DFT (LDA) run on Tm-doped polar orthorhombic ZrO2 (Pca2₁) with Tm on 6.25% of cation sites and charge-compensating vacancies on 1.56% of O sites, stress-free, one quasi-random Zr30Tm2O63 cell, uniform polarization reversal through the tetragonal structure (remark: not checked against measurements) finished: polarization reversal barrier = 25.6 meV per formula unit, energy of the switched state relative to the initial state, with the dopant sites unchanged = 9.9 meV per formula unit, Ps along c (ΔP/2) = 50.8 μC/cm2
HSE06 on r²SCAN+rVV10 geometries run on orthorhombic (oIII, Pca2_1) HfO2 with 3.12% of its oxygen sites left vacant without charge compensation, (111) film at 0% biaxial strain, Hf32O62 cell, uniform polarization reversal with oxygen crossing the cation planes, through Pbcm (remark: not checked against measurements) finished: polarization reversal barrier = 183.5 meV per formula unit
r²SCAN+rVV10 run on polar orthorhombic (Pca21) HfO2 with Ce on 6.25% of the cation sites, (001) film at +1% biaxial strain, one quasi-random Hf30Ce2O64 cell, uniform polarization reversal with the polar and spacer layers swapping roles (remark: not checked against measurements; probably an upper bound) finished: polarization reversal barrier = 74.4 meV per formula unit
DFT (LDA) run on polar orthorhombic (Pca21) ZrO2 with Ge on 6.25% of the cation sites and Ti on 6.25% of the cation sites, stress-free, one quasi-random Zr28Ge2Ti2O64 cell, uniform polarization reversal with oxygen crossing the cation planes, through Pbcm (remark: not checked against measurements; the polar phase is strongly distorted) finished: polarization reversal barrier = 119.8 meV per formula unit, energy of the switched state relative to the initial state, with the dopant sites unchanged = 1.0 meV per formula unit, Ps along c (ΔP/2) = 78.8 μC/cm2